Simulation summary

According to PBE+D3, K4Cl3Br (R-3m) (+3% biaxial strain in the (0001) plane) has a volume of 35 Å³/atom.

According to DFT-PBEsol, CoGe (cobalt monogermanide) (Pm-3m) has an elastic modulus C12 of 156.6 GPa, an elastic modulus C44 of 37.15 GPa, a maximum spin magnetic moment on a single atom of 0.695 μ_B, a Poisson's ratio ν_H in the Hill approximation of 0.412, a polycrystalline longitudinal sound velocity of 4.889 km/s and a transverse sound velocity v_t of the polycrystalline aggregate of 1.891 km/s.